Simulation summary

According to r²SCAN+rVV10, C4H4N2(011) (Pnnm, orthorhombic) has a surface energy of 0.13 J/m².

According to DFT-PBEsol, GaSnO3(2-1-11) (P-31m, trigonal) has a surface energy of 0.77 J/m².